First-principles data

[HSE06] Nb2 O11 Sr1 Ta2 (Cm, No. 8): cell volume per atom = 15.7 A^3/atom